DFT results

1. Cu8Ru in I4/mmm: GFN1-xTB (tight binding) shear modulus (Hill average) 20.32 GPa, Young's modulus (Hill average) 56.11 GPa, elastic constant C11 103.2 GPa, elastic constant C12 54.83 GPa, elastic constant C13 74.07 GPa, elastic constant C33 91.93 GPa
2. LaAlSe2 in Cm: PET-OMat-S (machine-learned potential) shear modulus (Hill average) 32.57 GPa, Young's modulus (Hill average) 80.89 GPa, highest zone-centre vibration of the computed cell 314.5 cm⁻¹, Poisson's ratio (Hill average) 0.242, longitudinal speed of sound in a polycrystal 4.234 km/s, transverse speed of sound in a polycrystal 2.470 km/s
3. InCoSb in F-43m: SevenNet-0 (machine-learned potential) shear modulus (Hill average) 22.78 GPa, Young's modulus (Hill average) 63.68 GPa, elastic constant C11 144.5 GPa, elastic constant C12 83.95 GPa, elastic constant C44 18.80 GPa, Poisson's ratio (Hill average) 0.398
4. HgCu8 in I4/mmm: GFN1-xTB (tight binding) shear modulus (Hill average) 11.06 GPa, Young's modulus (Hill average) 30.60 GPa, elastic constant C11 60.44 GPa, elastic constant C12 29.19 GPa, elastic constant C13 37.08 GPa, elastic constant C33 68.62 GPa